DFT results

hexagonal FePd$_5$ (P$\bar{6}$2m, no. 189) by N12 => formation energy -0.04 eV per atom